Simulation summary

Formula; Symmetry; Functional; B0 [GPa]
CoPt4Ni4; I4/mmm, No. 139; PBEsol; 242